Computed values

Formula  Symmetry  Case  Functional  Result
ZrTiSiGe  Pm  (010) surface, 16.6 Å film  LDA  work function 3.92 eV
ordered Ga$_{0.25}$Al$_{0.75}$P$_{0.5}$As$_{0.5}$  Amm2  $\mathrm{V_{As}}^{0}$ center, 32-atom cell  r2SCAN  average outward displacement of the defect's nearest neighbors -0.171 angstrom; largest displacement of a host atom 0.522 angstrom
(010) orthorhombic cadmium stannate surface  -  9.9 Å film  r2SCAN+rVV10  ionization potential (IP) 6.08 eV
Pd3Te2Se2  Cm  -  HSE06  ΔE$_{f}$ -0.38 eV atom⁻¹
Th$_{2}$S$_{2}$SeH$_{2}$  -  $\mathrm{Te_{Se}}$ center in a sheet, 1 in 4  HSE12  calculated largest E$_{g}$ near the Fermi energy 4.006 eV; calculated highest occupied to lowest unoccupied eigenvalue gap 4.006 eV
HfPd$_{3}$Al$_{2}$  P$\bar{3}$m1  $\mathrm{In_{Pd}}$ center (next to 7 Al, 1 Hf and 6 Pd), 1 in 18  r2SCAN-L  DOS near E$_{F}$ (about ±0.4 eV) 0.464 states/eV per atom
(10$\bar{1}$0) CePtIn surface  P$\bar{6}$2m  13.0 Å film  PBEsol  mean nearest-neighbor separation 2.829 angstrom; extent of the slab's atomic coordinates along the surface normal 11.46 angstrom; minimum atomic pair distance r$_{min}$ 2.734 angstrom
Pb$_{2}$CdO$_{2}$I$_{2}$  C2/m  2D slab, 1 layer  r2SCAN  ionization potential (IP) 5.87 eV